Simulation summary

Calculations on GaSbO$_{4}$ (gallium antimonate) (P3$_{1}$21, trigonal) with MACE-MPA-0 (machine-learned potential) yield a lowest optical phonon frequency at Γ (imaginary shown as negative) of 25.84 cm^-1.